Computed values

PBEsol predicts that the band of the Si-O stretch of OH bonded to Si (mixed with the bend of OH bonded to Si; motion of the slab's own bonds; one mode per cell) at the reacting site before the step O-Hf(OMe)3* → O-HfH(OMe)2* + H2C=O (earlier: Hf(OMe)4 monomer binds at O-H and loses OMe as MeOH) on SiO2(101) (α-cristobalite, 4.9 single silanols/nm²) (cell area 1.6 nm²) (remark: not checked against measurements) has an absolute IR intensity A per cell (E-field perpendicular to the surface) of 3.2 km/mol.